DFT results

WC gives Hf2TiC3 (space group Immm) (remark: doubtful: it includes the strain energy of another functional's geometry) an energy of mixing from TiC and HfC in the Fm-3m structure of 49.16 meV/atom.